{"formula": "reaction Rh(cod)(Cp)* → Rh(cyclo[CCHCHCHCH])(cod)* + H* on Rh(211) precovered with 1.1 (Cp) per nm²", "case": "1.78 nm² cell, cod: 1,5-cyclooctadiene", "xc": "harmonic transition-state theory on rev-vdW-DF2", "remark": "this method missed its lab check on clean surfaces' barriers; an adsorbate's ring lies on the surface, and has nearly left its metal; may be too fast, as any rise to the separated fragments isn't counted", "log10 k_fwd (s⁻¹) at 200 °C": 9.3, "log10 k_fwd (s⁻¹) at 300 °C": 10.1, "log10 k_fwd (s⁻¹) at 400 °C": 10.6}
{"formula": "orthorhombic (Pca2_1) ZrO2(111) ferroelectric capacitor with Ru(0001) electrodes at zero bias", "case": "6 cation planes thick, hcp Ru strained to fit the film, abrupt single-domain model, polarization counted from cubic fluorite, with 1 O removed for each outermost cation at its top interface, polarized away from the top interface", "xc": "r2SCAN+rVV10", "remark": "the same calculation in HSE06 missed its lab check", "electron barrier Φe at the interface with negative bound polarization charge [eV]": 1.41, "electron barrier height for polarization directed toward the interface [eV]": 1.81, "Schottky barrier for holes ΦBp (P away from the contact) [eV]": 2.95, "hole Schottky barrier height with polarization pointing toward the interface [eV]": 2.56}
{"formula": "single adatom of Ti at a step of type A (square microfacet) on Re(0001)", "xc": "r2SCAN+rVV10", "remark": "this method missed its lab check on barriers", "diffusion barrier for hops on the terrace above the step [eV]": 0.100, "step-edge diffusion barrier (hopping along the step's foot) [eV]": 0.325, "step-descent barrier by hopping, from the upper step edge [eV]": 0.696, "additional step-edge barrier for hopping down, taken as descent saddle energy minus terrace saddle energy [eV]": 0.828, "step-descent barrier by exchange, from the upper step edge [eV]": 0.840, "Ehrlich–Schwöbel barrier via atomic exchange (saddle-point energy at the step minus that on the terrace) [eV]": 0.971}
{"formula": "wurtzite aluminum nitride", "case": "Ti_Al–C_N pair, charge +1, spin 1/2, about C3v symmetry, nucleus: Ti with 3 N at 1.92 Å and 1 C at 1.97 Å, part of the defect, 1.97 Å from the atom with the most spin", "xc": "DD-PBE0 on HSE06 geometries", "remark": "transition-metal guests' couplings missed their lab check; the orbital term is left out, and may be large", "⁴⁷Ti anisotropic hyperfine coupling b (A∥ = a + 2b) [MHz]": -7.92}
{"formula": "third intermediate in the aqueous cleavage of the Ge-O bond of GeF3-OSi(OH)3 (a cluster model of a silicate of Ge) by acid hydrolysis with H3O⁺", "case": "3 further explicit waters, etchant at 1 mol/L, associative path; at this point: adduct", "xc": "ωB97M-V/SMD//B3LYP-D4", "Wiberg bond index of the Ge–O bond to the leaving group": 0.43, "partial charge on the central Ge from IAO population analysis [e]": 1.86, "leaving-oxygen IAO charge [e]": -0.85}
{"formula": "Nb in place of one Si atom in the top plane of the Si-terminated NbSi2(10-12) surface", "xc": "rev-vdW-DF2", "remark": "this method missed its lab check on pure metals", "Nb-for-Si substitution energy vs. solid niobium and silicon [eV]": 1.84, "ΔE_seg (this site minus the equivalent site at 4.1 Å depth) [eV]": -0.01}
{"formula": "In substituting for one N atom 4.8 Å below the N-terminated (10-11) surface of TaN in the ε phase", "xc": "rev-vdW-DF2", "remark": "this method missed its lab check on pure metals; metastable, as a structure with a displaced host atom lies over 1 eV lower", "substitution energy of In for N, In from gaseous InH3 minus 3/2 H2, N returned to gaseous NH3 minus 3/2 H2 [eV]": 8.65}
{"formula": "amorphous In-Ga-Zn oxide (In:Ga:Zn = 3:1:1)", "case": "O atom (bonded to 2 In and 1 Ga; to 2 In and 2 Zn without the defect; 3.60 Å from the defect) at interstitial H (charge -1; as a hydroxyl; nearest metals Zn at 2.4 Å, In at 2.6 Å, Ga at 2.6 Å, In at 2.7 Å and In at 2.9 Å)", "xc": "HSE06 on r2SCAN geometries", "remark": "such values missed their lab check; a learned potential made the glass; metals trap two of the electrons, and in HSE06 such forms are almost never as stable as charge +1; includes a lasting rearrangement of the glass", "¹⁷O quadrupole coupling constant (C_Q) [MHz]": 4.10}
{"formula": "product complex of the gas-phase protolysis MnCp2 + CH3SH → Mn(CH3S)Cp + CpH", "case": "sextet", "xc": "PW6B95-D3(BJ)//ωB97X-D3(BJ)", "remark": "not checked against measurements; a ground state's spin is unsure", "ΔH(298 K) relative to separated reactants [kJ/mol]": -9.0}
{"formula": "Si(100)-(2×1), with one H on each dimer atom", "case": "reaction Si-H* + LaCp3 → Si-La(C5H5)2* + CpH (ligand exchange on a hydrogen-ended surface), 1.18 nm² cell", "xc": "transition-state theory on HSE06-D3(BJ)//r2SCAN+rVV10", "remark": "not checked against measurements; the products lie above the transition state", "log10 k for the surface reaction of the adsorbed reactant (k in s⁻¹, 100 °C)": -4.1, "log10 k for the surface reaction of the adsorbed reactant (k in s⁻¹, 200 °C)": -1.0, "log10 k for the surface reaction of the adsorbed reactant (k in s⁻¹, 300 °C)": 1.1, "log10 k for the surface reaction of the adsorbed reactant (k in s⁻¹, 400 °C)": 2.6}
{"formula": "pristine copper (111) substrate", "case": "surface Cu atom (bonded to 9 Cu, and to Ti of the adsorbate; level with the adsorbate-free surface's top heavy atom) beside intact adsorbed Ti(OMe)4, surface coverage 1.14 nm⁻²", "xc": "RPBE ΔSCF on r2SCAN+rVV10 geometries", "remark": "its lab check passed, but had no case like this", "Cu 2p3/2 binding energy (referenced to the Fermi level, calibrated to one measured line) [eV]": 932.62, "ΔBE(Cu 2p3/2) vs. the substrate peak [eV]": -0.19}
{"formula": "amorphous indium-zinc oxide (1:1 In:Zn)", "case": "O atom (bonded to 3 In and 1 Zn; 3.29 Å from the defect) at interstitial H (charge +1; as a hydroxyl; nearest metals Zn at 2.5 Å, Zn at 2.5 Å, In at 2.6 Å, Zn at 2.9 Å and Zn at 2.9 Å)", "xc": "HSE06 on r2SCAN geometries", "remark": "such values missed their lab check; a learned potential made the glass", "¹⁷O quadrupole coupling constant (C_Q) [MHz]": 2.23}